First-principles data

Calculations on Be on Ga's site in ZnInGaO4 [R3m] (ordered model, charge +1, no free-carrier scattering, 1e20 defects/cm³, averaged over directions) with PBEsol (partly with r²SCAN force constants) + T-matrix and Boltzmann transport (remark: the same calculation in r2SCAN missed its lab check on dopants that give free carriers; the defect's scattering is probably a little low; the real, disordered material conducts heat much less well) yield a lattice thermal conductivity (T = 300 K, boundary mean free path Λ$_{b}$ = 20 nm) of 4.45 W/m-K, a lattice thermal conductivity (T = 300 K, boundary mean free path Λ$_{b}$ = 100 nm) of 7.17 W/m-K and a lattice thermal conductivity (T = 300 K, boundary mean free path Λ$_{b}$ = 1000 nm) of 11.8 W/m-K. With PBEsol (partly with r²SCAN force constants) + T-matrix and Boltzmann transport, we obtain for a manganese-for-gallium substitution in β-Ga$_{2}$O$_{3}$ [C2/m] (octahedral Ga site, neutral, 4 unpaired electrons, 1e20 defects/cm³, axes b < c < a) (remark: the same calculation in r2SCAN missed its lab check; leaves out scattering by the defect's spin or reorientation) an a-axis phonon thermal conductivity at 300 K of 12.2 W/m-K, a κ$_{L}$ along b at 300 K of 20.2 W/m-K and a phonon thermal conductivity normal to the (001) plane at 300 K of 16.1 W/m-K.